Computed values

Formula  Space group  Theory  Result
ordered Sr0.5Ca0.5GeTe0.5S1.5  Pm  DFT (PBEsol)  minimum optical phonon frequency ω_min at the Γ point (imaginary modes negative) 32.75 cm-1
Be2CdSe2Te  Cmc21  DFT (PBEsol)  minimum optical phonon frequency ω_min at the Γ point (imaginary modes negative) 47.54 cm-1; average electronic part of the relative permittivity 7.450; directionally averaged long-wavelength refractive index 2.729